Crystal, Symmetry, Functional, Mean interatomic distance between platinum and its 12 nearest neighbouring atoms [Å], Mean interatomic distance between palladium and its 12 nearest neighbouring atoms [Å]
Co4Pd3Pt2Ni4, Cm, DFT-PBEsol, 2.640, 2.613
FePd2Pt2, Cm, DFT-r2SCAN, 2.748, 2.752